tetragonal Sc3Ir2Zn [P4/mmm] by r2SCAN-L -> theoretical bandgap 0.0 eV
trigonal LaYZn2Ga2 [P-3m1] by DFT-PBEsol -> volume 21 Å³ per atom
Sn5C3Si2 [Imm2] by PET-MAD-S 1.6 (machine-learned potential) (remark: without LO-TO splitting) -> maximum zone-center phonon frequency (no LO-TO splitting) 752 cm-1
YIn3AlN5 [Imm2] by DFT-HSE06 -> theoretical bandgap 1.3 eV
monoclinic YHfFe2CGe2 [Cm], P = 5 GPa by DFT-PBEsol -> electronic DOS in a window of about ±0.2 eV centered on the Fermi energy 0.499 states/eV per atom
tetragonal KNa2AsO4 [I-42m] by rMS-RPBEl -> volume 16 Å³ per atom
monoclinic Pd6CoNi2Sn3 [C2/m] by BLYP -> electronic DOS in a window of about ±0.4 eV centered on the Fermi energy 0.694 states/eV per atom, spin polarization around the Fermi energy -45.14 %, largest on-site spin moment 1.443 μB
monoclinic Cs2NiIClBr2 [Pm] by DFT-HSE06 -> average distance from the Ni site to its 4 nearest neighbors 2.365 Å
hexagonal La6CoSn2 [P-62m] by PET-OMat-S (machine-learned potential) -> volume 31 Å³ per atom
cubic perovskite TlNiF3 [Pm-3m] by DFT-HSE06 -> volume 14 Å³ per atom
MgFeIr2 [Fm-3m] by DFT-PBEsol -> C12 171.2 GPa, C44 134.3 GPa, largest on-site spin moment 3.089 μB, isotropic Poisson ratio (VRH) 0.297, isotropic aggregate VP 4.989 km s⁻¹, polycrystalline shear wave velocity 2.680 km s⁻¹
cubic V3Pd [Pm-3m] by DFT-r2SCAN -> density 7.795 g/cm³, average distance from each atom to its closest neighbor 2.693 Å, unit-cell edge length a 3.808 Å, average distance from the Pd site to its 12 nearest neighbors 2.693 Å
monoclinic ZrNb2VN4 [P2/m], AFM stacking of FM (010) layers by DFT-r2SCAN -> electronic DOS in a window of about ±0.4 eV centered on the Fermi energy 0.470 states/eV per atom, largest on-site spin moment 1.937 μB, relative energy vs. FM start 38.40 meV per V atom
orthorhombic ordered Sn2.5Si1.5Pb [Imm2], biaxially strained by +0.5% in the (001) plane by DFT-r2SCAN -> electronic DOS in a window of about ±0.2 eV centered on the Fermi energy 0.153 states/eV per atom
Sr2Pt3LiBi4 [P-4m2] by DFT-r2SCAN -> electronic DOS in a window of about ±0.2 eV centered on the Fermi energy 0.356 states/eV per atom
Fe5RhPt2 [I4/mmm] by MS-PBEl -> magnetic moment 2.0 μ_B/atom
tetragonal FeIr4In3 [P4/mmm], biaxially strained by -1.2% in the (001) plane by DFT (LDA) -> electronic DOS in a window of about ±0.2 eV centered on the Fermi energy 0.595 states/eV per atom, spin polarization around the Fermi energy -15.42 %, largest on-site spin moment 3.019 μB, orbital contribution to the magnetic moment of the most magnetic element 0.142 μB, E(ε) − E(0) 3.120 meV per atom, average of the two in-plane principal stresses (tension taken as positive) -2.497 GPa
tetragonal TaTiV2Pd12 [I4/mmm] by MACE-MPA-0 (machine-learned potential) -> volume 15 Å³ per atom
monoclinic Sr2RuFeS6 [C2/m] by DFT-HSE06 -> magnetic moment 0.8 μ_B/atom
cubic YNiZn4 [F-43m] by WC -> electronic DOS in a window of about ±0.2 eV centered on the Fermi energy 0.661 states/eV per atom
hexagonal CsSrCO3F [P-6m2], biaxially strained by -2% in the (11-20) plane by DFT-HSE06 -> strain perpendicular to the (11-20) plane 1.605 %
InB2P3 [P63/m] by r2SCAN+rVV10 -> electronic DOS in a window of about ±0.4 eV centered on the Fermi energy 0.148 states/eV per atom
quaternary Heusler CrFeCoGe, biaxially strained by +0.8% in the (001) plane by DFT (LDA) -> volume 11 Å³ per atom
MnFeCo4Ga2 [P4/mmm] by DFT-r2SCAN -> magnetic moment 1.2 μ_B/atom
tetragonal V5MnFe4 [P4/mmm] by DFT-PBEsol -> magnetic moment 0.3 μ_B/atom
K2Li2HfSe4 [C2/m] by DFT-PBEsol -> elastic-constant Debye temperature TD 247.3 K
tetragonal CaSb2O4 [I4/mmm] by DFT-r2SCAN -> mh* (harmonic average over directions) 1.911 m_0
monoclinic Sc3Au2Ga4 [C2/m] by PBEsol+D3(BJ)-ATM -> enthalpy of formation -0.8 eV atom⁻¹
tetragonal ErCoC [P42/mmc], under uniaxial strain of -1.6% in the [100] direction by PBEsol+DMFT -> largest lasting magnetic moment of any d shell in the paramagnetic regime 0.622 μB, highest instantaneous on-site magnetic moment of the d electrons 1.536 μB, quasiparticle mass renormalization 2.085
CrCu5 [P4/mmm] by DFT-r2SCAN (remark: not the ground state; doubtful) -> volume 11 Å³ per atom
orthorhombic Fe2IrZn [Cmmm], magnetic ordering: 120° spiral by DFT-HSE06 (remark: doubtful) -> total energy with respect to the ferromagnetically initialised state 122.6 meV per Fe atom
FeCo3Pd3 [Imm2], at 8 GPa by DFT-PBEsol -> largest Co–ligand distance in the first coordination shell 2.837 Å, dilatation ΔV/V -3.430 %